- Al (No. 225), randomly located nitrogen interstitial defects (N_i), concentration of 12.0 per 100 host sites: PBEsol smallest nearest-neighbour separation between nitrogen atoms 2.87 Å, shortest N–Al distance 1.83 Å, smallest nearest-neighbour separation between aluminum atoms 2.61 Å